{"compound": "Sr6MgFe2WO14", "space_group": "P4/n", "system": "neutral V_O", "method": "r2SCAN", "total magnetic moment change ΔM upon vacancy formation [μ_B]": 2.08}
{"compound": "NiFe2(PO4)2", "space_group": "P2_1/c", "system": "neutral V_Ni", "method": "r2SCAN+U", "total magnetic moment change ΔM upon vacancy formation [μ_B]": -2}
{"compound": "SrAg2V4O12", "space_group": "P4/nbm", "system": "neutral Vac_Sr", "method": "r2SCAN", "total magnetic moment change ΔM upon vacancy formation [μ_B]": 0.00}
{"compound": "AgNbO3", "space_group": "R3c", "system": "neutral V_O", "method": "r2SCAN", "total magnetic moment change ΔM upon vacancy formation [μ_B]": 0.00}
{"compound": "Hf2V4Al3C3", "space_group": "C2/c", "system": "neutral Vac_C", "method": "r2SCAN", "total magnetic moment change ΔM upon vacancy formation [μ_B]": 0.00}
{"compound": "SiC", "space_group": "R-3m", "system": "neutral V_Si", "method": "r2SCAN", "total magnetic moment change ΔM upon vacancy formation [μ_B]": 1.33}
{"compound": "Ba5BeB2N6", "space_group": "I4/mmm", "system": "neutral V_Ba", "method": "r2SCAN+rVV10", "remark": "unsure", "total magnetic moment change ΔM upon vacancy formation [μ_B]": 0.00}
{"compound": "Ni5Ta3O12", "space_group": "R-3", "system": "neutral V_O", "method": "r2SCAN", "total magnetic moment change ΔM upon vacancy formation [μ_B]": 0.00}
{"compound": "LuV31C31H", "space_group": "C2/m", "system": "neutral Vac_H", "method": "r2SCAN", "total magnetic moment change ΔM upon vacancy formation [μ_B]": 0.00}
{"compound": "RbBa3Sr4Ir4Ta4O24", "space_group": "P-43m", "system": "neutral V_O", "method": "r2SCAN", "total magnetic moment change ΔM upon vacancy formation [μ_B]": 1.14}
{"compound": "LiMgAl4V6O16", "space_group": "C222_1", "system": "neutral Vac_O", "method": "r2SCAN", "total magnetic moment change ΔM upon vacancy formation [μ_B]": 0.00}
{"compound": "Zr6Al4N3", "space_group": "Cmcm", "system": "neutral Al vacancy", "method": "r2SCAN", "total magnetic moment change ΔM upon vacancy formation [μ_B]": 0.00}
{"compound": "MnMoN2", "space_group": "Pbcm", "system": "neutral V_N", "method": "r2SCAN", "total magnetic moment change ΔM upon vacancy formation [μ_B]": 1}
{"compound": "Ti11Si5", "space_group": "I422", "system": "neutral V_Ti", "method": "r2SCAN", "total magnetic moment change ΔM upon vacancy formation [μ_B]": 0.00}
{"compound": "CaHf4N6", "space_group": "P2/m", "system": "neutral V_N", "method": "r2SCAN", "total magnetic moment change ΔM upon vacancy formation [μ_B]": 0.00}
{"compound": "MnNiAl2", "space_group": "R-3m", "system": "neutral V_Mn", "method": "r2SCAN", "total magnetic moment change ΔM upon vacancy formation [μ_B]": 3.63}